Computed values

With r2SCAN, we obtain for monoclinic NaTiO(AsO4) in P2_1/c an elastic constant C46 of 14.2 GPa.

With r²SCAN+rVV10, we obtain for C8H6BrIN2O3 in P-1 an elastic constant C11 of 33.1 GPa, an elastic constant C12 of 19.1 GPa, an elastic constant C13 of 6.1 GPa, an elastic constant C22 of 25.3 GPa, an elastic constant C23 of 5.5 GPa and an elastic constant C33 of 31.0 GPa.

Calculations on tetragonal lanthanum yttrium sulfide La4YS4 in I4/m with r²SCAN+rVV10 yield an elastic constant C16 of 18.6 GPa.

Calculations on EuHo2S4 in Pnma with r2SCAN yield an elastic constant C44 of 45.1 GPa, an elastic constant C55 of 26.8 GPa and an elastic constant C66 of 34.3 GPa.

Calculations on huntite-type neodymium ferroborate with r²SCAN+U yield an elastic constant C11 of 327 GPa, an elastic constant C12 of 191 GPa, an elastic constant C13 of 112 GPa, an elastic constant C33 of 206 GPa, an elastic constant C44 of 50.7 GPa and an elastic constant C14 of 27.9 GPa.

Calculations on triclinic K2Ca4Si8O21 in P-1 with r2SCAN yield an elastic constant C45 of -4.7 GPa, an elastic constant C46 of -0.4 GPa and an elastic constant C56 of 2.1 GPa.

With r2SCAN, we obtain for MoAl4 in Cm an elastic constant C11 of 262 GPa, an elastic constant C12 of 64.9 GPa, an elastic constant C13 of 45.4 GPa, an elastic constant C22 of 239 GPa, an elastic constant C23 of 57.7 GPa and an elastic constant C33 of 247 GPa.

Calculations on Na3N in Pm-3m with r²SCAN+rVV10 yield an elastic constant C11 of 61.4 GPa, an elastic constant C12 of 5.4 GPa and an elastic constant C44 of 7.1 GPa.

Calculations on Fe(CO3)(SO4) in P-1 with r²SCAN+U+rVV10 yield an elastic constant C24 of -1.6 GPa, an elastic constant C25 of -0.7 GPa, an elastic constant C26 of -8.8 GPa, an elastic constant C34 of 3.2 GPa, an elastic constant C35 of 0.6 GPa and an elastic constant C36 of 0.1 GPa.

Calculations on monoclinic silicon phosphide (SiP) in C2/m with r²SCAN+rVV10 yield an elastic constant C46 of 21.5 GPa.

With r²SCAN+rVV10, we obtain for monoclinic Ba2Ga3Bi2 intermetallic in C2/m an elastic constant C44 of 14.9 GPa, an elastic constant C55 of 11.9 GPa, an elastic constant C66 of 27.6 GPa, an elastic constant C15 of 1.2 GPa, an elastic constant C25 of 4.4 GPa and an elastic constant C35 of -5.0 GPa.

With r2SCAN, we obtain for Ba(ClO3)2·H2O in C2/c an elastic constant C11 of 53.8 GPa, an elastic constant C12 of 25.8 GPa, an elastic constant C13 of 22.4 GPa, an elastic constant C22 of 42.5 GPa, an elastic constant C23 of 26.8 GPa and an elastic constant C33 of 76.3 GPa.

Calculations on monoclinic yttrium silver magnesium telluride YAgMgTe3 in P2_1/m with r²SCAN+rVV10 yield an elastic constant C11 of 62.3 GPa, an elastic constant C12 of 24.9 GPa, an elastic constant C13 of 40.4 GPa, an elastic constant C22 of 95.9 GPa, an elastic constant C23 of 44.4 GPa and an elastic constant C33 of 69.6 GPa.

With r²SCAN+rVV10, we obtain for NaGdSe2 in R-3m an elastic constant C11 of 95.9 GPa, an elastic constant C12 of 25.0 GPa, an elastic constant C13 of 23.6 GPa, an elastic constant C33 of 60.3 GPa, an elastic constant C44 of 25.9 GPa and an elastic constant C14 of 6.2 GPa.

Calculations on monoclinic C8H12N12 in P2_1/c with r²SCAN+rVV10 yield an elastic constant C11 of 29.8 GPa, an elastic constant C12 of 13.4 GPa, an elastic constant C13 of 10.6 GPa, an elastic constant C22 of 18.6 GPa, an elastic constant C23 of 11.2 GPa and an elastic constant C33 of 17.6 GPa.

Calculations on orthorhombic LaMgInSn intermetallic in Pmmm with r2SCAN yield an elastic constant C11 of 107 GPa, an elastic constant C12 of 41.5 GPa, an elastic constant C13 of 32.6 GPa, an elastic constant C22 of 89.9 GPa, an elastic constant C23 of 26.3 GPa and an elastic constant C33 of 81.3 GPa.

Calculations on monoclinic yttrium tantalum oxide Y5Ta2O12 in C2/m with r2SCAN yield an elastic constant C46 of 8.5 GPa.

With r2SCAN, we obtain for triclinic silver yttrium molybdate (YAgMo2O8) in P-1 an elastic constant C44 of 31.9 GPa, an elastic constant C55 of 41.0 GPa, an elastic constant C66 of 40.9 GPa, an elastic constant C14 of 0.9 GPa, an elastic constant C15 of 7.8 GPa and an elastic constant C16 of 38.1 GPa.

Calculations on Ba3Mg2Sb4 in C2/m with r²SCAN+rVV10 yield an elastic constant C11 of 68.9 GPa, an elastic constant C12 of 19.3 GPa, an elastic constant C13 of 16.9 GPa, an elastic constant C22 of 63.7 GPa, an elastic constant C23 of 30.8 GPa and an elastic constant C33 of 60.4 GPa.

With r2SCAN, we obtain for monoclinic ZrVO4F in C2/m an elastic constant C46 of 6.1 GPa.

With r2SCAN, we obtain for monoclinic barium silver ruthenium fluoride BaAg2RuF8 in P2/m an elastic constant C46 of -3.9 GPa.

Calculations on monoclinic titanium telluride Ti2Te3 in P2_1/m with r²SCAN+rVV10 yield an elastic constant C46 of 7.7 GPa.

With r2SCAN, we obtain for tetragonal calcium rhodium phosphide CaRh4P3 in P4/mmm an elastic constant C11 of 286 GPa, an elastic constant C12 of 152 GPa, an elastic constant C13 of 95.2 GPa, an elastic constant C33 of 259 GPa, an elastic constant C44 of 72.7 GPa and an elastic constant C66 of 149 GPa.

With r2SCAN, we obtain for cubic manganese ruthenium arsenide MnRu2As in Fm-3m an elastic constant C11 of 353 GPa, an elastic constant C12 of 160 GPa and an elastic constant C44 of 92.2 GPa.

With r2SCAN, we obtain for monoclinic RbH2PO4·H2O in P2_1/c an elastic constant C46 of 0.7 GPa.

With r2SCAN, we obtain for InIr2O6 in P21/m an elastic constant C46 of 2.0 GPa.

Calculations on La3Ni2Ge4 in C2/m with r2SCAN yield an elastic constant C11 of 138 GPa, an elastic constant C12 of 63.4 GPa, an elastic constant C13 of 48.4 GPa, an elastic constant C22 of 151 GPa, an elastic constant C23 of 64.7 GPa and an elastic constant C33 of 145 GPa.

Calculations on triclinic Ag3Zn2Al2 intermetallic in P-1 with r2SCAN yield an elastic constant C11 of 127 GPa, an elastic constant C12 of 83.8 GPa, an elastic constant C13 of 64.9 GPa, an elastic constant C22 of 136 GPa, an elastic constant C23 of 79.2 GPa and an elastic constant C33 of 183 GPa.

Calculations on monoclinic Y4GeAsSe2 in P2/m with r2SCAN yield an elastic constant C11 of 144 GPa, an elastic constant C12 of 39.0 GPa, an elastic constant C13 of 49.1 GPa, an elastic constant C22 of 144 GPa, an elastic constant C23 of 49.5 GPa and an elastic constant C33 of 126 GPa.

Calculations on triclinic C22H20CuN4O6 in P-1 with r²SCAN+rVV10 yield an elastic constant C44 of 3.3 GPa, an elastic constant C55 of 9.0 GPa, an elastic constant C66 of 21.5 GPa, an elastic constant C14 of 0.8 GPa, an elastic constant C15 of 2.7 GPa and an elastic constant C16 of -0.5 GPa.

With r2SCAN, we obtain for orthorhombic Y2CoCu intermetallic in Amm2 an elastic constant C11 of 101 GPa, an elastic constant C12 of 57.7 GPa, an elastic constant C13 of 62.1 GPa, an elastic constant C22 of 92.1 GPa, an elastic constant C23 of 43.6 GPa and an elastic constant C33 of 91.2 GPa.

With r²SCAN+rVV10, we obtain for monoclinic mercury(II) hydroxide nitrate (Hg(NO3)(OH)) in P2_1/c (remark: elastically unstable) an elastic constant C44 of -4.2 GPa, an elastic constant C55 of 18.8 GPa, an elastic constant C66 of 12.3 GPa, an elastic constant C15 of 17.7 GPa, an elastic constant C25 of 4.4 GPa and an elastic constant C35 of 10.9 GPa.